## amorphous Al2O3 with 7.2 OH per nm², reaction O-H* + MoCp2H2 → O-MoH2(C5H5)* + CpH (MoCp2H2 = bis(cyclopentadienyl)dihydridomolybdenum) at a full inhibitor layer of acetic acid (bound by AcOH + OH* → C2H3O2* + H2O; 5.4 per nm²), 1.11 nm² cell, gas at 10 Pa
transition-state theory on r2SCAN+rVV10 results
remark: not checked against measurements; one patch of a glass that a learned potential made; the reference layer relaxed to a lower form; the slab has a lower form; with estimated vibrations
log10 of the prefactor of the reaction from the adsorbed state in s⁻¹ (250 °C): 12.3
log10 of the rate constant of the reaction from the adsorbed state in s⁻¹ (250 °C): -27.1

## clean (0001) surface of ruthenium, reaction HfCp(NMe2)3 → C11H22HfN3* + H* (by C-H scission; HfCp(NMe2)3 = (cyclopentadienyl)tris(dimethylamido)hafnium) at a full inhibitor layer of butanoic acid (bound by nPrCOOH → C4H7O2* + ½ H2; 6.3 per nm²), 1.57 nm² periodic slab, gas held at 10 Pa
transition-state theory on r2SCAN+rVV10 results
remark: not checked against measurements; a surface atom is drawn up, over an unknown barrier; from a constrained structure, not a true saddle; with estimated vibrations
log10 of the prefactor of the reaction from the adsorbed state in s⁻¹ (250 °C): 8.4
log10 of the rate constant of the reaction from the adsorbed state in s⁻¹ (250 °C): -69.0

## clean (111) surface of copper, reaction HfCp(NMe2)3 → Hf(C5H5)(NMe2)2* + NMe2* (HfCp(NMe2)3 = (cyclopentadienyl)tris(dimethylamido)hafnium) at a full inhibitor layer of iodoethane (bound by EtI → C2H5* + I*; 2.7 per nm²), 1.48 nm² periodic slab, gas held at 10 Pa
transition-state theory on r2SCAN+rVV10 results
remark: not checked against measurements; a structure isn't fully relaxed; from a constrained structure, not a true saddle; the inhibitors move aside, over an unknown barrier; with estimated vibrations
log10 of the prefactor of the reaction from the adsorbed state in s⁻¹ (250 °C): 9.8
log10 of the rate constant of the reaction from the adsorbed state in s⁻¹ (250 °C): -8.4

## clean (110) surface of tungsten, reaction [C5H14NSi]* + Hf(NEtMe)4 → NEtMe* + [C5H14NSi]Hf(NEtMe)3* (Hf(NEtMe)4 = tetrakis(ethylmethylamido)hafnium) at a full inhibitor layer of (dimethylamino)trimethylsilane (bound by SiMe3(NMe2) → SiC5H14N* + ½ H2; 2.0 per nm²), 1.48 nm² periodic slab, gas held at 10 Pa
transition-state theory on r2SCAN+rVV10 results
remark: not checked against measurements; from a constrained structure, not a true saddle; with estimated vibrations
log10 of the prefactor of the reaction from the adsorbed state in s⁻¹ (250 °C): 9.4
log10 of the rate constant of the reaction from the adsorbed state in s⁻¹ (250 °C): -13.0

## bare TiN(100) slab, reaction [C2H6N]* + Ru(EtCp)2 → EtCp* + [C2H6N]Ru(EtCp) (Ru(EtCp)2 = bis(ethylcyclopentadienyl)ruthenium) at a full inhibitor layer of bis(dimethylamino)dimethylsilane (bound by SiMe2(NMe2)2 → SiC4H12N* + C2H6N*; 1.1 per nm²), 1.78 nm² periodic slab, gas held at 10 Pa
transition-state theory on r2SCAN+rVV10 results
remark: not checked against measurements; from a constrained structure, not a true saddle; with estimated vibrations
log10 of the prefactor of the reaction from the adsorbed state in s⁻¹ (250 °C): 13.5
log10 of the rate constant of the reaction from the adsorbed state in s⁻¹ (250 °C): -24.4

## a-SiO$_2$ slab with 4.1 surface OH per nm², reaction Ru(tmm)(CO)3 → Ru(tmm)(CO)2* + CO (Ru(tmm)(CO)3 = tricarbonyl(trimethylenemethane)ruthenium) at a full inhibitor layer of pivalic acid (bound by tBuCOOH + OH* → C5H9O2* + H2O; 2.8 per nm²), less one molecule per cell,, 1.45 nm² periodic slab, gas held at 10 Pa
transition-state theory on r2SCAN+rVV10 results
remark: not checked against measurements; one patch of a glass that a learned potential made; the slab has a lower form; with estimated vibrations
log10 of the prefactor of the reaction from the adsorbed state in s⁻¹ (250 °C): 11.9
log10 of the rate constant of the reaction from the adsorbed state in s⁻¹ (250 °C): -5.8

## clean (110) surface of molybdenum, reaction MoCl5 → MoCl5* (between the inhibitors) at a full inhibitor layer of pivalic acid (bound by tBuCOOH → C5H9O* + O* + ½ H2; 2.6 per nm²), 1.54 nm² periodic slab, gas held at 10 Pa
transition-state theory on r2SCAN+rVV10 results
remark: not checked against measurements; from a constrained structure, not a true saddle; the adsorbed precursor is ionized, so this holds only at about one per cell; the top may be a constrained point on the way into the layer; with estimated vibrations
log10 of the prefactor of the reaction from the adsorbed state in s⁻¹ (400 °C): 12.4
log10 of the rate constant of the reaction from the adsorbed state in s⁻¹ (400 °C): 10.5

## hydroxylated m-ZrO$_2$($\bar{1}$11) surface (4.5 bridging OH/nm²), reaction Ru(tmm)(CO)3 → Ru(tmm)(CO)2* + CO (Ru(tmm)(CO)3 = tricarbonyl(trimethylenemethane)ruthenium) at a full inhibitor layer of acetylacetone (enol) (bound by Hacac + OH* → C5H7O2* + H2O; 3.0 per nm²), 1.33 nm² periodic slab, gas held at 10 Pa
transition-state theory on r2SCAN+rVV10 results
remark: not checked against measurements; from a constrained structure, not a true saddle; with estimated vibrations
log10 of the prefactor of the reaction from the adsorbed state in s⁻¹ (250 °C): 12.9
log10 of the rate constant of the reaction from the adsorbed state in s⁻¹ (250 °C): -25.8

## amorphous Si$_3$N$_4$ bearing 4.3 fluorine atoms and 4.3 NH groups per square nanometer, reaction Hf(NMe2)4 → Hf(NMe2)3* + NMe2* (opening one of the surface's Si-N bonds; Hf(NMe2)4 = tetrakis(dimethylamido)hafnium), 1.16 nm² periodic slab, gas held at 10 Pa
transition-state theory on r2SCAN+rVV10 results
remark: this method missed its lab check on sticking probabilities; crowded by its periodic images; its edge-sharing tetrahedra may be unusually reactive; one patch of a glass that a learned potential made; the saddle may be that of another motion; the slab has a lower form
log10 of the prefactor of the reaction from the adsorbed state in s⁻¹ (250 °C): 12.7
log10 of the rate constant of the reaction from the adsorbed state in s⁻¹ (250 °C): 8.6

## Cu$_2$O(100) with 5.6 bridging OH/nm² (model of native copper oxide), reaction Mo(MeCp)(CO)2(NO) → Mo(CO)2(NO)* + MeCp* (Mo(MeCp)(CO)2(NO) = dicarbonyl(methylcyclopentadienyl)(nitrosyl)molybdenum), 1.43 nm² periodic slab, gas held at 10 Pa
transition-state theory on r2SCAN+rVV10 results
remark: this method missed its lab check on sticking probabilities; with estimated vibrations
log10 of the prefactor of the reaction from the adsorbed state in s⁻¹ (250 °C): 12.3
log10 of the rate constant of the reaction from the adsorbed state in s⁻¹ (250 °C): -3.6

## bare Pt(111), reaction HfCp2Cl2 → Hf(C5H5)2Cl* + Cl* (HfCp2Cl2 = dichlorobis(cyclopentadienyl)hafnium), 1.07 nm² cell, gas at 10 Pa
transition-state theory on r2SCAN+rVV10 results
remark: this method missed its lab check on sticking probabilities; a lower, reacted state exists; its electronic state is in doubt; the saddle covers only part of the step; the saddle may be that of another motion
log10 of the prefactor of the reaction from the adsorbed state in s⁻¹ (250 °C): 12.9
log10 of the rate constant of the reaction from the adsorbed state in s⁻¹ (250 °C): 10.6

## a-HfO$_2$ slab with 6.7 surface OH per nm², reaction Hf(NMe2)4 → HfC8H24N4(H)* (in which the surface's O-H bond parts, with what it took from the surface in brackets; Hf(NMe2)4 = tetrakis(dimethylamido)hafnium) at a full inhibitor layer of bis(dimethylamino)dimethylsilane (bound by SiMe2(NMe2)2 + H* → SiC4H12N* + C2H7N; 1.7 per nm²), less one molecule per cell,, 1.19 nm² periodic slab, gas held at 10 Pa
transition-state theory on r2SCAN+rVV10 results
remark: not checked against measurements; one patch of a glass that a learned potential made; other bonds change too; with estimated vibrations
log10 of the prefactor of the reaction from the adsorbed state in s⁻¹ (250 °C): 9.9
log10 of the rate constant of the reaction from the adsorbed state in s⁻¹ (250 °C): 10.5